Simulation summary

Within r2SCAN on r2SCAN+rVV10 geometries, a surface Rh atom (bonded to 9 Rh, and to B of the adsorbate; 0.1 Å below the adsorbate-free surface's top heavy atom) beside intact adsorbed BCl3 on bare Rh(111) (coverage 1.01 per nm²) (remark: at best metastable, as a reacted form is lower) is found to have a ground-state QTAIM charge of Rh of -0.17 e and a Bader charge on Rh in the core-hole state, including the charge of the hole of -0.29 e.